We ran r²SCAN+rVV10 on 1L-SnSe in the SnS-type phase (+4% armchair strain, transverse lattice parameter fixed, optimized from a polar starting geometry) (remark: not checked against measurements) and found that its armchair lattice parameter aac is 4.661 Å, its lattice period along the zigzag axis is 4.176 Å, its distance between the top and bottom atomic planes is 2.90 Å, its polar cation displacement along the armchair direction is 0.472 Å, its 2D polarization (in-plane) is 355 pC/m and its effective charge per metal atom averaged over the polar displacement is 4.6 e. When an SnS-type monolayer of SnTe (at +4% strain along the armchair axis with the other axis held, relaxed from a polar start) is calculated with r²SCAN+rVV10 (remark: not checked against measurements), the armchair lattice parameter aac is 4.789 Å, the lattice period along the zigzag axis is 4.501 Å, the distance between the top and bottom atomic planes is 2.95 Å, the polar cation displacement along the armchair direction is 0.350 Å, the 2D polarization (in-plane) is 301 pC/m and the effective charge per metal atom averaged over the polar displacement is 5.8 e. When 1L-GeSe in the SnS-type phase (+2% armchair strain, transverse lattice parameter fixed, optimized from a polar starting geometry) is calculated with DFT (LDA) (remark: not checked against measurements), the armchair lattice parameter aac is 4.106 Å, the lattice period along the zigzag axis is 3.913 Å, the distance between the top and bottom atomic planes is 2.60 Å, the polar cation displacement along the armchair direction is 0.285 Å, the 2D polarization (in-plane) is 323 pC/m and the effective charge per metal atom averaged over the polar displacement is 5.7 e. When 1L-GeS in the SnS-type phase (zigzag strain: +4%, armchair axis: fixed, ions relaxed, initial structure: polar) is calculated with r²SCAN+rVV10 (remark: not checked against measurements), the armchair lattice parameter aac is 4.596 Å, the lattice period along the zigzag axis is 3.676 Å, the distance between the top and bottom atomic planes is 2.58 Å, the polar cation displacement along the armchair direction is 0.707 Å, the 2D polarization (in-plane) is 509 pC/m and the effective charge per metal atom averaged over the polar displacement is 3.8 e. When 1L-SnS (SnS-type) (relaxed from an initially polar configuration at a biaxial strain of -4%) is calculated with DFT-PBEsol (remark: not checked against measurements; it has no polar well), the armchair lattice parameter aac is 3.924 Å, the lattice period along the zigzag axis is 3.883 Å, the distance between the top and bottom atomic planes is 3.16 Å, the polar cation displacement along the armchair direction is 0.000 Å, the 2D normal stress along the armchair axis (tension positive, compression negative) is -1.53 N/m and the zigzag 2D stress σ_zig (positive = tensile) is -1.82 N/m.